r²SCAN gives V2CdBaO7 [No. 62] a distance to the next valence band of 0.00 eV.

r²SCAN predicts that TlNaGeF6 [No. 149] has a distance to the next valence band of 1.48 eV.

r²SCAN+rVV10 predicts that Al4SrTe7 [No. 31] has a distance to the next valence band of 0.00 eV.

r²SCAN+rVV10 gives Pb2SiSe4 [No. 14] a distance to the next valence band of 0.00 eV.

r²SCAN predicts that In2TeO6 [No. 150] has a distance to the next valence band of 0.00 eV.

r²SCAN+rVV10 gives Ga4InCuTe8 [No. 111] a distance to the next valence band of 0.00 eV.

r²SCAN predicts that TiAgCsF6 [No. 149] has a distance to the next valence band of 0.00 eV.

r²SCAN+rVV10 gives C14H22 [No. 14] a distance to the next valence band of 0.12 eV.

r²SCAN+rVV10 predicts that C4H5AgN4S2 [No. 2] has a distance to the next valence band of 0.23 eV.

r²SCAN predicts that ScAsTe [No. 62] has a distance to the next valence band of 0.00 eV.

r²SCAN predicts that HfPtBa2O6 [No. 225] has a distance to the next valence band of 0.00 eV.

r²SCAN predicts that Rb3IO4 [Imm2] has a distance to the next valence band of 0.50 eV.

r²SCAN+rVV10 predicts that RbK5O2Cl2 [Amm2] has a distance to the next valence band of 0.00 eV.

r²SCAN gives Zn7P10 [No. 43] a distance to the next valence band of 0.04 eV.

r²SCAN+rVV10 predicts that Tl3K2RbCl6 [No. 12] has a distance to the next valence band of 0.06 eV.

r²SCAN gives NaLuC2O6 [No. 15] a distance to the next valence band of 0.00 eV.

r²SCAN gives Li2HfSe3 [C2/m] a distance to the next valence band of 0.00 eV.

r²SCAN+rVV10 gives C15H21BrO [No. 4] a distance to the next valence band of 0.00 eV.

r²SCAN+rVV10 gives DyCs2Cl5 [No. 62] a distance to the next valence band of 0.00 eV.

r²SCAN gives GaAgSeS [No. 24] a distance to the next valence band of 0.09 eV.

r²SCAN+rVV10 predicts that Hg3PI3 [No. 6] has a distance to the next valence band of 0.01 eV.

r²SCAN+rVV10 predicts that Cu2TlRbBr4 [No. 23] has a distance to the next valence band of 0.33 eV.

r²SCAN predicts that La4O4SeS2 [Amm2] has a distance to the next valence band of 0.13 eV.

r²SCAN predicts that InTaP2O8 [No. 12] has a distance to the next valence band of 0.98 eV.

r²SCAN+rVV10 predicts that NbCaRbS4 [No. 11] has a distance to the next valence band of 0.07 eV.

r²SCAN+rVV10 gives Cs3RbOCl2 [Immm] a distance to the next valence band of 0.31 eV.

r²SCAN gives TbI3O9 [No. 14] a distance to the next valence band of 0.00 eV.

r²SCAN+rVV10 predicts that TbNdCs2S4 [No. 164] has a distance to the next valence band of 0.00 eV.

r²SCAN+rVV10 gives CuCs2SbBr6 [No. 225] a distance to the next valence band of 0.55 eV.

r²SCAN gives SnKO2 [No. 2] a distance to the next valence band of 0.28 eV.

r²SCAN predicts that AlYSrS4 [No. 11] has a distance to the next valence band of 0.37 eV.

r²SCAN gives pseudowollastonite (CaSiO3) [No. 15] a distance to the next valence band of 0.00 eV.